Zn$_{2}$PtMg$_{3}$Y$_{3}$(10$\bar{1}$0) slab (P$\bar{6}$2m), outermost layer Y, subsurface Zn by r2SCAN -> vacuum work function 3.05 eV
Pt3Ge (C2/m), (110) surface, ending in Pt over Pt2Ge by r2SCAN -> vacuum work function 5.33 eV
CeCr2Al20 (Fd-3m), (110) surface, ending in CrAl over 2 Al by r2SCAN -> vacuum work function 4.17 eV
InNi$_{3}$N(111) slab (Pm$\bar{3}$m), outermost layer Ni$_{3}$In, subsurface N by r2SCAN -> vacuum work function 4.89 eV